Simulation summary

(101)-oriented α-cristobalite SiO2 with a single-silanol surface concentration of 4.9 × 10¹⁴ cm⁻², C atom (in C12H31AlN3; bonded to 3 H and C; 1.8 Å above the adsorbate-free surface's top heavy atom; one of 3 alike) of reacted Al(NEt2)3 (turned into C12H31AlN3 (with H from the slab, on O)), surface concentration Γ = 0.61 nm⁻²; PBEsol ΔSCF on r²SCAN+rVV10 geometries (remark: its lab check passed, but had no case like this; other products may be lower); binding energy Eb of the carbon 1s level with respect to the vacuum level of the surface without adsorbates (calibrated to one measured line): 290.65 eV